First-principles data

crystal & case & theory & remark & result \\
\hline
Mg-Ta co-doped wurtzite AlN with 16.7% Mg and 8.33% Ta on the cation sites & stress-free, one Al$_{36}$Mg$_{8}$Ta$_{4}$N$_{48}$ SQS, most favourable unconstrained ferroelectric reversal path identified in a cell of 48 f.u. & r²SCAN+rVV10 & not checked against measurements & polarization switching barrier 81.0 meV per formula unit \\
polar orthorhombic (Pca21) HfO2 with Y on 6.25% of the cation sites and compensating vacancies on 1.56% of the O sites & stress-free, one quasi-random Hf30Y2O63 cell, lowest unconstrained path found for polarization reversal in 32 formula units & r2SCAN meta-GGA & not checked against measurements & polarization switching barrier 55.7 meV per formula unit \\
Sc-doped wurtzite AlN with Sc on 41.7% of cation sites, confined to alternate (0001) planes & stress-free Al$_{28}$Sc$_{20}$N$_{48}$ supercell, coherent polarization reversal via the layered hexagonal structure & r2SCAN meta-GGA & not checked against measurements & polarization switching barrier 93.0 meV per formula unit; relative energy of the reversed state (initial state = 0, dopants not redistributed) 0.0 meV per formula unit \\
wurtzite Al0.75Sc0.25N with La on 16.7% of the cation sites & (0001) film at 0% biaxial strain, one quasi-random Al28Sc12La8N48 cell, lowest unconstrained path found for polarization reversal in 48 formula units & DFT (PBEsol) & not checked against measurements & polarization switching barrier 30.3 meV per formula unit \\
wurtzite AlN with Lu on 16.7% of the cation sites & (0001) film at 0% biaxial strain, one quasi-random Al40Lu8N48 cell, lowest unconstrained path found for polarization reversal in 48 formula units & DFT-LDA & not checked against measurements & polarization switching barrier 78.9 meV per formula unit \\
vacancy-compensated Sc-doped Pca2₁ Hf$_{0.5}$Zr$_{0.5}$O$_{2}$, Sc on 6.25% of cation sites and vacancies on 1.56% of O sites & (001) thin film, in-plane biaxial strain +1%, one Hf$_{15}$Zr$_{15}$Sc$_{2}$O$_{63}$ quasirandom supercell, homogeneous ferroelectric switching along the Pbcm path in which O²⁻ penetrates the cation planes & r2SCAN meta-GGA & not checked against measurements & polarization switching barrier 165.8 meV per formula unit; relative energy of the reversed state (initial state = 0, dopants not redistributed) 2.7 meV per formula unit; ½ΔP on switching, c-axis component 69.2 μC/cm2 \\
wurtzite Al$_{0.67}$Sc$_{0.33}$N in which Ca replaces 2.08% of the cations and O replaces 2.08% of the anions & stress-free, one Al$_{31}$Sc$_{16}$CaN$_{47}$O SQS, most favourable unconstrained ferroelectric reversal path identified in a cell of 48 f.u. & r2SCAN meta-GGA & not checked against measurements & polarization switching barrier 62.2 meV per formula unit \\
Zn-Hf co-doped wurtzite AlN with 16.7% Zn and 16.7% Hf on the cation sites & stress-free, one Al$_{32}$Zn$_{8}$Hf$_{8}$N$_{48}$ SQS, most favourable unconstrained ferroelectric reversal path identified in a cell of 48 f.u. & r²SCAN+rVV10 & not checked against measurements & polarization switching barrier 73.7 meV per formula unit \\
polar orthorhombic (Pca21) ZrO2 with Ge on 6.25% of the cation sites & stress-free, one quasi-random Zr30Ge2O64 cell, uniform polarization reversal with oxygen crossing the cation planes, through Pbcm & DFT-LDA & not checked against measurements & polarization switching barrier 134.9 meV per formula unit; relative energy of the reversed state (initial state = 0, dopants not redistributed) 0.3 meV per formula unit; ½ΔP on switching, c-axis component 75.2 μC/cm2 \\
B-doped wurtzite AlN with B on 4.17% of cation sites & Al$_{46}$B$_{2}$N$_{48}$ SQS (one configuration), (0001) film strained biaxially by -3%, homogeneous +P to -P or reverse switching through the layered hexagonal structure & r²SCAN+rVV10 & not checked against measurements & polarization switching barrier 657.4 meV per formula unit; relative energy of the reversed state (initial state = 0, dopants not redistributed) 0.0 meV per formula unit \\
cation-codoped polar orthorhombic Hf$_{0.5}$Zr$_{0.5}$O$_{2}$ containing In (12.5% of cation sites) and Nb (12.5% of cation sites) & zero external stress, single Hf$_{12}$Zr$_{12}$In$_{4}$Nb$_{4}$O$_{64}$ SQS cell, concerted ferroelectric switching via tetragonal geometry & r²SCAN+rVV10 & not checked against measurements & polarization switching barrier 49.9 meV per formula unit; relative energy of the reversed state (initial state = 0, dopants not redistributed) -1.2 meV per formula unit; ½ΔP on switching, c-axis component 53.4 μC/cm2 \\
vacancy-compensated Ga-doped Pca2₁ Hf$_{0.5}$Zr$_{0.5}$O$_{2}$, Ga on 18.8% of cation sites and vacancies on 4.69% of O sites & stress-free, one Hf$_{13}$Zr$_{13}$Ga$_{6}$O$_{61}$ SQS, most favourable unconstrained ferroelectric reversal path identified in a cell of 32 f.u. & r2SCAN meta-GGA & not checked against measurements & polarization switching barrier 80.9 meV per formula unit \\